DFT results

MACE-MPA-0 (machine-learned potential) run on Ga7P6As (Imm2, No. 44), under uniaxial strain of +1% in the [100] direction finished: strain energy per atom = 0.726 meV/atom, uniaxial stress (tension positive) = 1.088 GPa
GGA-PBEsol run on SnSi3 (P-3m1, No. 164), (10-10) in-plane biaxial strain of -1% finished: strain energy per atom = 2.184 meV/atom, direction-averaged in-plane stress σip (positive for tension) = -1.562 GPa
GGA-PBEsol run on ZnI2O6 (P21, No. 4), (001) in-plane biaxial strain of +1.5% finished: strain energy per atom = 0.832 meV/atom, direction-averaged in-plane stress σip (positive for tension) = 0.862 GPa
PET-OMat-S (machine-learned potential) run on Ir4Pd4GeSi7 (Pm, No. 6), [010]–[001] shear strain: +4.5% finished: strain energy per atom = 6.780 meV/atom, τ = 3.191 GPa
MACE-MPA-0 (machine-learned potential) run on InAlO3 (Cm, No. 8), (010)-plane biaxial strain: +2%, cell clamped out of plane finished: strain energy per atom = 8.535 meV/atom, direction-averaged in-plane stress σip (positive for tension) = 5.584 GPa
PBE+D3 run on beta-NaS (P63/mmc, No. 194), (11-20) in-plane biaxial strain of -3% finished: strain energy per atom = 7.022 meV/atom, direction-averaged in-plane stress σip (positive for tension) = -1.665 GPa
GGA-PBE run on Sn3Ge4Te7 (C2/m, No. 12), (010) in-plane biaxial strain of +3% finished: strain energy per atom = 13.86 meV/atom, direction-averaged in-plane stress σip (positive for tension) = 2.213 GPa
MACE-MPA-0 (machine-learned potential) run on TaNbAl6 (P4/mmm, No. 123), (001) in-plane biaxial strain of +0.5% finished: strain energy per atom = 0.910 meV/atom, direction-averaged in-plane stress σip (positive for tension) = 1.875 GPa